r2SCAN meta-GGA gives Pt$_{3}$Zr$_{3}$Sb$_{4}$ (I$\bar{4}$3d, no. 220) a calculated least direct gap of 1.16 eV.